Simulation summary

Q: What does SevenNet-l3i5 (machine-learned potential) give for Hf3Mo2CrN6 [#156] (+1% uniaxial strain along [11-20]) (remark: not the ground state)?
A: The energy relative to the unstrained cell is 0.845 meV/atom and the uniaxial stress, positive in tension is 2.487 GPa.

Task: estimate the PBEsol result for BaSrF4 [P4/nmm] (+1% biaxial strain in the (001) plane, other dimensions held).
Answer: energy relative to the unstrained cell 1.015 meV/atom and mean in-plane stress, positive in tension 1.457 GPa

Q: What does r2SCAN give for Hf5C4N [#166] (+2.4% biaxial strain in the (0001) plane) (remark: doubtful: two programs disagree under PBEsol)?
A: The energy relative to the unstrained cell is 24.02 meV/atom.

Q: What does PET-OMat-S (machine-learned potential) give for AlGaZnO4 [#160] (-1.5% uniaxial strain along [11-20])?
A: The energy relative to the unstrained cell is 1.002 meV/atom and the uniaxial stress, positive in tension is -2.018 GPa.

Q: What does PET-OMat-S (machine-learned potential) give for HfZr3O8 [P-42m] (-3% biaxial strain in the (110) plane)?
A: The energy relative to the unstrained cell is 20.66 meV/atom and the mean in-plane stress, positive in tension is -4.382 GPa.

Q: What does MACE-MPA-0 (machine-learned potential) give for Co3Ni2Si10 [Immm] (+2% biaxial strain in the (001) plane, other dimensions held)?
A: The energy relative to the unstrained cell is 12.92 meV/atom and the mean in-plane stress, positive in tension is 7.326 GPa.

Q: What does CHGNet 0.3.0 (machine-learned potential) give for ordered Mg0.2Zn0.8S [#160] (-3.6% uniaxial strain along [11-20])?
A: The energy relative to the unstrained cell is 4.871 meV/atom and the uniaxial stress, positive in tension is -1.971 GPa.

Task: estimate the PET-OMat-S+D3(BJ) (machine-learned potential) result for ScInN2 [P3m1] (+0.75% biaxial strain in the (0001) plane).
Answer: energy relative to the unstrained cell 1.018 meV/atom and mean in-plane stress, positive in tension 1.421 GPa

Q: What does PET-OMat-S (machine-learned potential) give for CsCl-type RuSi [Pm-3m] (+1.2% shear strain between [001] and [110])?
A: The energy relative to the unstrained cell is 0.494 meV/atom and the shear stress is 1.044 GPa.

Task: estimate the PBEsol result for ScAlO3 [C2/m] (-0.8% biaxial strain in the (001) plane).
Answer: energy relative to the unstrained cell 1.712 meV/atom and mean in-plane stress, positive in tension -2.756 GPa

Task: estimate the SevenNet-l3i5 (machine-learned potential) result for Mn2SSe [C222] (+2.25% shear strain between [001] and [100]) (remark: doubtful).
Answer: energy relative to the unstrained cell 0.514 meV/atom and shear stress 0.304 GPa

Task: estimate the PET-OMat-S (machine-learned potential) result for Ba2Mn2Sb3Bi [#71] (-3% biaxial strain in the (001) plane).
Answer: energy relative to the unstrained cell 8.531 meV/atom and mean in-plane stress, positive in tension -1.449 GPa

Q: What does PET-MAD-S 1.6 (machine-learned potential) give for a 2D sheet of HfSSe (-1% biaxial strain in its plane)?
A: The energy relative to the unstrained cell is 2.188 meV/atom and the mean in-plane stress, positive in tension is -0.898 N/m.

Q: What does LDA give for ordered In0.5Al0.5P [#115] (+0.8% biaxial strain in the (001) plane)?
A: The energy relative to the unstrained cell is 0.969 meV/atom and the mean in-plane stress, positive in tension is 0.863 GPa.

Q: What does PET-OMat-S (machine-learned potential) give for B2 TiFe (+3.6% biaxial strain in the (001) plane)?
A: The energy relative to the unstrained cell is 38.33 meV/atom and the mean in-plane stress, positive in tension is 12.69 GPa.

Q: What does PET-OMat-S (machine-learned potential) give for KLaTi2O6 [#123] (-3% uniaxial strain along [100])?
A: The energy relative to the unstrained cell is 9.330 meV/atom and the uniaxial stress, positive in tension is -8.389 GPa.

Task: estimate the PET-OMat-S (machine-learned potential) result for PdNi3Si4 [Pm] (+1% biaxial strain in the (001) plane).
Answer: energy relative to the unstrained cell 1.797 meV/atom and mean in-plane stress, positive in tension 2.178 GPa

Task: estimate the PBE result for ordered Ga0.25Al0.75Sb [#160] (+1.5% biaxial strain in the (0001) plane, other dimensions held).
Answer: energy relative to the unstrained cell 4.852 meV/atom and mean in-plane stress, positive in tension 1.686 GPa

Task: estimate the PET-OMat-S (machine-learned potential) result for a sheet of HfMoS4 (+0.75% biaxial strain in its plane).
Answer: energy relative to the unstrained cell 1.375 meV/atom and mean in-plane stress, positive in tension 0.896 N/m

Task: estimate the PET-OMat-S (machine-learned potential) result for w-BN [P63mc] (-2.25% biaxial strain in the (0001) plane, other dimensions held).
Answer: energy relative to the unstrained cell 21.69 meV/atom and mean in-plane stress, positive in tension -26.86 GPa

Task: estimate the PET-OMAD-S (machine-learned potential) result for Pb5Sn5S6Te4 [#8] (-2.4% biaxial strain in the (100) plane).
Answer: energy relative to the unstrained cell 12.84 meV/atom and mean in-plane stress, positive in tension -3.330 GPa

Task: estimate the MACE-MPA-0 (machine-learned potential) result for MgLu4Pd2Zn [#166] (-1.2% biaxial strain in the (0001) plane).
Answer: energy relative to the unstrained cell 2.412 meV/atom and mean in-plane stress, positive in tension -1.500 GPa

Task: estimate the PET-OMat-S (machine-learned potential) result for Mo3Ru6Ni [P3m1] (+1.5% uniaxial strain along [1-100]).
Answer: energy relative to the unstrained cell 2.133 meV/atom and uniaxial stress, positive in tension 3.865 GPa

Task: estimate the PET-MAD-S 1.6 (machine-learned potential) result for CsInCl2 [#63] (+3% shear strain between [100] and [001]).
Answer: energy relative to the unstrained cell 0.285 meV/atom and shear stress 0.075 GPa

Q: What does PBE+D3(BJ) give for ordered BiTe0.5Se0.5 [#156] (-3% uniaxial strain along [1-100])?
A: The energy relative to the unstrained cell is 4.531 meV/atom and the uniaxial stress, positive in tension is -1.531 GPa.

Task: estimate the r2SCAN result for RbSn2P3O12 [R-3] (+0.8% uniaxial strain along [0001]).
Answer: energy relative to the unstrained cell 0.305 meV/atom and uniaxial stress, positive in tension 1.071 GPa

Q: What does PET-OMat-S (machine-learned potential) give for silver (+2% uniaxial strain along [001], other dimensions held)?
A: The energy relative to the unstrained cell is 2.371 meV/atom and the uniaxial stress, positive in tension is 2.066 GPa.

Q: What does PBE+D3(BJ) give for ZrSSe [P3m1] (-1.2% uniaxial strain along [11-20])?
A: The energy relative to the unstrained cell is 1.276 meV/atom and the uniaxial stress, positive in tension is -1.443 GPa.

Task: estimate the PBEsol result for alpha-PbO2-type SnO2 [Pbcn] (+2% biaxial strain in the (010) plane).
Answer: energy relative to the unstrained cell 8.478 meV/atom and mean in-plane stress, positive in tension 5.893 GPa

Q: What does rigid-ion Morse (force field) give for TiSiO4 [Cmmm] (-2.25% uniaxial strain along [100])?
A: The energy relative to the unstrained cell is 5.234 meV/atom and the uniaxial stress, positive in tension is -8.122 GPa.

Q: What does PET-OMat-S (machine-learned potential) give for TiSn3S4Se4 [#12] (-1.2% uniaxial strain along [001])?
A: The energy relative to the unstrained cell is 0.799 meV/atom and the uniaxial stress, positive in tension is -0.838 GPa.

Q: What does LDA give for LaAsTe3 [#11] (+3% uniaxial strain along [100], other dimensions held)?
A: The energy relative to the unstrained cell is 9.124 meV/atom and the uniaxial stress, positive in tension is 3.121 GPa.